Q: What does r²SCAN give for an O atom (neighbours Zn at 1.87 Å (which has 4 O), Zn at 1.88 Å (4 O), Zn at 1.93 Å (4 O); 2.94 Å from the defect) at an O vacancy (charge 0; the missing O was bonded to 2 In and 1 Zn; nearest metals In at 2.0 Å, In at 2.1 Å, Zn at 2.6 Å, Zn at 2.8 Å and Zn at 3.4 Å) in non-crystalline In-Zn oxide of metal composition In:Zn = 1:3 (remark: not checked against measurements; a learned potential made the glass; it may ionize in a larger cell; with the core hole its sign may differ)?
A: The initial-state contribution to the O 1s binding energy shift from the average over O atoms in the defect-free film is -0.43 eV and the initial-state ΔBE(O 1s) vs. the same atom without the defect is 0.22 eV.

Task: estimate the r²SCAN result for Ga-doped Zn2SnO4 (P4122), 6.25% Ga_Zn, 1.5×10²¹ cm⁻³ (periodically repeated neutral dopants, site with 6 O neighbors and point symmetry 2, r2SCAN lattice constants of the pristine host, no SOC) (remark: the same calculation in HSE06 missed its lab check; another form is close in energy, and other methods may prefer it).
Answer: calculated bandgap shift upon doping, measured between the host-like band edges -0.043 eV

Task: estimate the RPBE on r2SCAN geometries result for Co on Ni's site in Ni3Si in Pm-3m (rich limits set by the pure elements or spontaneous vacancies, ignoring other compounds) (remark: not checked against measurements).
Answer: dissolution energy of Co from bulk Co (Ni-rich) 0.37 eV and dissolution energy of Co from bulk Co (Si-rich) -0.20 eV

Q: What does LAK on r2SCAN geometries give for a Zn atom (bonded to 4 O; 3.95 Å from the defect) at an O vacancy holding one H (charge +1; as H on metal; the missing O was bonded to 2 In and 2 Zn; nearest metals Zn at 2.0 Å, Zn at 2.0 Å, In at 2.2 Å, In at 2.9 Å and Zn at 3.2 Å) in non-crystalline In-Zn oxide of metal composition In:Zn = 1:5 (remark: such values missed their lab check; a learned potential made the glass)?
A: The ⁶⁷Zn NQCC (C_Q) is 25.4 MHz.

Task: estimate the r²SCAN result for a Ga atom (bonded to 5 O; 3.32 Å from the defect) at an O vacancy holding one H (charge -1; as H on metal; the missing O was bonded to 1 In and 2 Ga; nearest metals In at 1.7 Å, Ga at 1.9 Å, Ga at 1.9 Å, Ga at 3.2 Å and Ga at 3.6 Å) in In-Ga-Zn oxide (amorphous, 1:4:1 metal atomic ratio) (remark: such values missed their lab check; a learned potential made the glass; metals trap two of the electrons, and in HSE06 such forms are almost never as stable as charge +1; the sign means little, as η is near 1).
Answer: ⁷¹Ga quadrupolar coupling constant C_Q -14.2 MHz and η_Q 0.95

Task: estimate the r²SCAN result for an As dopant on a La site (AsLa) in rhombohedral perovskite LAO.
Answer: net atomic charge of As from Bader analysis, defect charge state +2 2.63 e, net atomic charge of As from Bader analysis, defect charge state 0 1.77 e, net atomic charge of As from Bader analysis, defect charge state -1 1.19 e and net atomic charge of As from Bader analysis, defect charge state -2 0.69 e

Q: What does r2SCAN+rVV10 give for HfO2:(Sc,H) in the polar Pca2₁ phase, 6.25% cation-site Sc and 3.12% anion-site H (zero external stress, one Hf30Sc2O62H2 SQS supercell, one domain, index 1 for the long axis and 3 for the polar axis, pointing along P relative to fluorite) (remark: not checked against measurements)?
A: The piezoelectric stress constant e33 is -1.25 C/m2, the piezoelectric stress constant e31 is -1.47 C/m2, the piezoelectric stress constant e32 is -1.41 C/m2, the piezoelectric stress constant e15 is -0.23 C/m2 and the piezoelectric stress constant e24 is 0.55 C/m2.

Task: estimate the PBEsol on HSE06 geometries result for an Ag dopant on a Hf site (AgHf) in HZO in Pc (polar orthorhombic phase, Hf and Zr in alternate (001) planes, charge 0, spin 1/2, about C1 symmetry, nucleus: Zr with 7 O at 2.09 to 2.26 Å, 2.09 Å from the atom with the most spin).
Answer: Voronoi atomic spin population ρ -0.002 electrons

Q: What does r²SCAN give for a perfect crystal of hcp Ru (strained along the (21-30) normal at 0 K, transverse cell clamped, shear-free, in the smallest cell so no slip can occur)?
A: The average transverse stress at the maximum normal stress, tensile positive is 26.0 GPa.

Q: What does r²SCAN give for C_O + H near the interface of amorphous Al2O3 on amorphous InGa3Zn2O8 (at a depth of 5.9 Å in amorphous InGa3Zn2O8 from interface 1) (remark: one site in one model; includes a wider rearrangement of the stack; an unsure charge correction; the passivant doesn't stay bonded at the defect; its depth differs with its charge; not checked against measurements)?
A: The binding energy (positive if bound) relative to interstitial H 5.5 Å into the amorphous InGa3Zn2O8, Fermi level at the VBM of amorphous InGa3Zn2O8 is -0.38 eV, the E_b (positive if bound) vs. interstitial H 5.5 Å into amorphous InGa3Zn2O8, E_F at mid-gap of amorphous InGa3Zn2O8 is -0.38 eV and the E_b (positive if bound) vs. interstitial H 5.5 Å into amorphous InGa3Zn2O8, E_F at the conduction band minimum of amorphous InGa3Zn2O8 is -0.38 eV.

Q: What does r2SCAN with HSE06 band edges give for a Mo interstitial (Mo_i) in tetragonal germania (remark: a lower state may be missing; an unsure finite-size correction; such peaks were too low in GaN)?
A: The peak emission energy E_em for hole capture at charge +2 (if radiative) is 1.18 eV.

Q: What does binary-encounter-Bethe (BEB) theory on G0W0 levels//ωB97X-D3(BJ) give for gaseous Mo(PhEt) (name: (ethylbenzene)molybdenum) (remark: not checked against measurements)?
A: The electron-impact ionisation rate coefficient for Maxwellian electrons at kT = 2 eV is 4.8e-15 m³/s, the electron-impact ionisation rate coefficient for Maxwellian electrons at kT = 3 eV is 2e-14 m³/s, the electron-impact ionisation rate coefficient for Maxwellian electrons at kT = 5 eV is 7.7e-14 m³/s and the electron-impact ionisation rate coefficient for Maxwellian electrons at kT = 10 eV is 2.8e-13 m³/s.